Computed values

According to HSE06 hybrid DFT, tetragonal Zn2SnS4 (space group I-4) has a calculated direct gap Eg^dir of 2.63 eV, a crystallographic density Dx of 3.94 g/cm^3 and a signed distance to the hull of all other phases (positive above) of 40 meV per atom.

At the HSE06 hybrid DFT level, monoclinic LiCu2Mg2Be2Al3S10 (space group P21) shows a calculated direct gap Eg^dir of 4.02 eV.

According to HSE06 hybrid DFT, rhombohedral perovskite BiAlO3 has a calculated direct gap Eg^dir of 4.22 eV and a crystallographic density Dx of 8.49 g/cm^3. When it is measured, the density is 8.201 g/cm³ (perovskite, from unit-cell volume).

According to HSE06 hybrid DFT, monoclinic Ca5Sc2O8 (space group C2/m) has a calculated direct gap Eg^dir of 5.56 eV.

According to HSE06 hybrid DFT, Nb6I13F (space group Cmc21) has a calculated direct gap Eg^dir of 0.95 eV and a bandgap calculated with spin–orbit coupling (SOC) of 0.91 eV.

At the r²SCAN+U level, orthorhombic SnWO4 shows a calculated direct gap Eg^dir of 1.65 eV. Experimentally, SnWO4 (β (cubic), P213) has a band gap of 2.7 eV (direct, approximate).

According to HSE06 hybrid DFT, trigonal Ba2ThSn2P4 (space group P-3m1) has a calculated direct gap Eg^dir of 0.66 eV and a bandgap calculated with spin–orbit coupling (SOC) of 0.27 eV.

At the r²SCAN+rVV10 level, triclinic YB3O6 (space group P-1) shows a calculated direct gap Eg^dir of 6.34 eV.

At the HSE06 hybrid DFT level, Bi4Ta3IO16 (space group P1) shows a calculated direct gap Eg^dir of 3.75 eV and a bandgap calculated with spin–orbit coupling (SOC) of 3.27 eV.

At the HSE06 hybrid DFT level, tetragonal Hf3GeO8 (space group I-42m) shows a calculated direct gap Eg^dir of 6.57 eV and a bandgap calculated with spin–orbit coupling (SOC) of 6.37 eV.

At the r²SCAN0 level, monoclinic Mg8WO4(SO4)7 (space group Cm) shows a calculated direct gap Eg^dir of 3.19 eV, a crystallographic density Dx of 3.42 g/cm^3 and a signed distance to the hull of all other phases (positive above) of 187 meV per atom.

At the HSE06 hybrid DFT level, rhombohedral ordered GeTe0.25Se0.75 (space group R3m) shows a calculated direct gap Eg^dir of 0.37 eV.